Q: What does HSE06 give for Cs2Ag3I2Br3 (C2/m) (remark: doubtful)?
A: The harmonic mean of the directional hole effective masses is 4.230 m₀.

Q: What does PBEsol give for CaPdO₃ (No. 194)?
A: The harmonic mean of the directional hole effective masses is 1.943 m₀.

Task: estimate the r2SCAN result for Li₇TaO₆ (No. 146) ((10-10)-plane biaxial strain: +0.5%).
Answer: harmonic mean of the directional hole effective masses 1.218 m₀, elastic strain energy 0.229 meV atom⁻¹ and mean biaxial stress (tension positive) 1.045 GPa

Task: estimate the PBEsol result for BaZrPbO₅ (No. 15) ((100)-plane biaxial strain: +1%).
Answer: harmonic mean of the directional hole effective masses 1.129 m₀, elastic strain energy 1.658 meV atom⁻¹ and mean biaxial stress (tension positive) 1.897 GPa

Task: estimate the PBEsol result for PbCd₃SSe₃ (No. 156).
Answer: harmonic mean of the directional hole effective masses 0.733 m₀

Q: What does PBEsol give for LaAlTiO₅ (No. 15) (remark: doubtful)?
A: The harmonic mean of the directional hole effective masses is 3.339 m₀.

Q: What does r2SCAN give for Y₃CuS₆ (No. 2) (remark: doubtful: the gap is so narrow that the bands may be inverted)?
A: The harmonic mean of the directional hole effective masses is 0.524 m₀.

Q: What does SCAN give for B₅AlN₄As₂ (No. 146)?
A: The harmonic mean of the directional hole effective masses is 0.451 m₀.

Q: What does r²SCAN+D3(BJ) give for BaCuTeF (P4/nmm)?
A: The harmonic mean of the directional hole effective masses is 0.562 m₀.

Q: What does r2SCAN give for CaIn₂SiO₆ (No. 9) (at 8 GPa) (remark: doubtful)?
A: The harmonic mean of the directional hole effective masses is 2.164 m₀.

Task: estimate the r2SCAN result for KBaP (F-43m) (+1.2% biaxial strain in the (110) plane) (remark: doubtful).
Answer: harmonic mean of the directional hole effective masses 1.402 m₀

Task: estimate the OFR2 result for GeTiO3 (P4mm) (at 12 GPa).
Answer: harmonic mean of the directional hole effective masses 0.528 m₀